Simulation summary

Calculations on the (010) surface of Ru3Pt2Ag (Cm) (5.4 Å film) with HSE06 yield a calculated band gap of 0.00 eV.

With LDA, we obtain for a (11$\bar{2}$0)-oriented Cu$_3$Sn surface (P6$_3$/mmc, No. 194) (film thickness 5.5 Å) a density of states within about 0.2 eV of the Fermi level of 0.352 states/eV per atom.